First-principles data

crystal; case; theory; remark; quadrupole coupling C_Q of ⁷¹Ga [MHz]
low-density a-InGaZnO₄ model with ρ = 5.24 g·cm⁻³; Ga atom (bonded to 4 O at 1.83 to 1.87 Å), quenched, defect-free, sample ID 2; r²SCAN with semicore states; "such values missed their lab check; a learned potential made the glass"; 13.1